Within PBE+D3(BJ), BiSbSeS2 in No. 160 is found to have an elastic modulus C33 of 43.03 GPa, an elastic modulus C44 of 25.44 GPa, a highest Γ-point phonon frequency of the simulation cell of 256.1 1/cm and a BiSbS3–BiSbSe3 mixing energy (R3m endmembers as reference) of -12.54 meV per atom.